DFT results

Calculations on Os on N's site in TiAlN2 (space group I41/amd) (an ordered alloy) with RPBE on r2SCAN geometries (remark: not checked against measurements) yield an Os impurity formation energy, referenced to bulk Os and N2 of 8.98 eV.
With DFT-r2SCAN, we obtain for the oxygen interstitial in ZrC (space group No. 225) (most stable configuration, O on the site of a displaced C atom, 6 Zr and 1 C neighboring O, host C left off lattice positions, relative to O2 gas) (remark: not checked against measurements) a solution energy without ZPE correction of -1.34 eV and an E_sol (with ZPE) of -1.33 eV.
Calculations on Ni on V's site in VN (space group P-6m2) (rich limits set by the pure elements or spontaneous vacancies, ignoring other compounds) with PBEsol on r2SCAN geometries (remark: not checked against measurements) yield a Ni impurity formation energy in the V-rich limit, referenced to bulk Ni of 3.94 eV and a Ni impurity formation energy in the N-rich limit, referenced to bulk Ni of 1.19 eV.
Calculations on Y on Mo's site in Mo3Al (space group Pm-3n) with RPBE on r2SCAN geometries (remark: not checked against measurements) yield an Y impurity formation energy, referenced to bulk Y and bulk Mo of 2.04 eV.
Calculations on silver interstitial in amorphous Zn2SiO4 (charge state q = +2, electron chemical potential at midgap, average over the cells' most stable sites) with r2SCAN+rVV10 on r2SCAN geometries (remark: not checked against measurements; a learned potential made the glass) yield an insertion energy relative to bulk Ag of 1.79 eV and an E_sol vs. isolated Ag atom of -1.38 eV.
Calculations on Y on Mo's site in Mo3Si (space group Pm-3n) with PBEsol on r2SCAN geometries (remark: not checked against measurements) yield an Y impurity formation energy, referenced to bulk Y and bulk Mo of 1.59 eV.
With DD-PBE0 on r2SCAN geometries, we obtain for gold interstitial in amorphous Si2N2O (charge state q = -1, electron chemical potential at midgap, average over the cells' most stable sites) (remark: not checked against measurements; a learned potential made the glass) an E_sol vs. isolated Au atom of -0.72 eV.
Calculations on Cd on W's site in WC (space group P-6m2) with DFT-r2SCAN (remark: not checked against measurements) yield a Cd impurity formation energy, referenced to bulk Cd and bulk W of 6.15 eV.
Calculations on a silicon substitutional on boron in ZrB2 (space group No. 191) (chemical potentials bounded by the elemental phases or spontaneous vacancy formation, competing compounds not considered) with PBEsol on r2SCAN geometries (remark: not checked against measurements; may not be converged with the cell's size) yield a Si impurity formation energy in the Zr-rich limit, referenced to bulk Si of 0.46 eV and a Si impurity formation energy in the B-rich limit, referenced to bulk Si of 2.08 eV.
Calculations on a lanthanum substitutional on rhodium in RhAl (space group No. 221) (chemical potentials bounded by the elemental phases or spontaneous vacancy formation, competing compounds not considered) with RPBE on r2SCAN geometries (remark: not checked against measurements; may not be converged with the cell's size) yield a La impurity formation energy in the Rh-rich limit, referenced to bulk La of 5.48 eV and a La impurity formation energy in the Al-rich limit, referenced to bulk La of 3.90 eV.
Calculations on a rhodium substitutional on cobalt in CoSi2 (space group No. 225) (chemical potentials bounded by the elemental phases or spontaneous vacancy formation, competing compounds not considered) with DFT-r2SCAN (remark: not checked against measurements) yield a Rh impurity formation energy in the Co-rich limit, referenced to bulk Rh of -0.20 eV and a Rh impurity formation energy in the Si-rich limit, referenced to bulk Rh of -1.43 eV.
With DD-PBE0 on r2SCAN geometries, we obtain for an extra Ir atom in amorphous Al2SiO5 (charge +2, Fermi level at mid-gap, mean over cells' lowest sites) (remark: not checked against measurements; a learned potential made the glass) an E_sol vs. isolated Ir atom of -2.19 eV.
With PBEsol on r2SCAN geometries, we obtain for Pd on Zr's site in ZrN (space group Fm-3m) (remark: not checked against measurements) a Pd impurity formation energy, referenced to bulk Pd and bulk Zr of 4.80 eV.
Calculations on Br trapped at a vacancy of Si in Ni2Si (space group Pnma) (Br next to 10 Ni, including the vacancy's formation, Br taken from HBr with release of H2, removed Si referred to the pure element) with DFT-r2SCAN (remark: not checked against measurements) yield a solution energy without ZPE correction of 5.04 eV and an E_sol (with ZPE) of 5.04 eV.
With r2SCAN+rVV10 on r2SCAN geometries, we obtain for an extra Y atom in amorphous SiO2 with one OH group to six Si (charge 0, mean over cells' lowest sites) (remark: not checked against measurements; the glass is a bond-switching model) an insertion energy relative to bulk Y of -1.69 eV and an E_sol vs. isolated Y atom of -6.03 eV.
With r2SCAN+rVV10 on r2SCAN geometries, we obtain for cobalt interstitial in amorphous TeO2 (defect charge 0, energetically preferred site of each cell, arithmetic mean over cells) (remark: not checked against measurements; a learned potential made the glass) an insertion energy relative to bulk Co of -0.17 eV and an E_sol vs. isolated Co atom of -5.06 eV.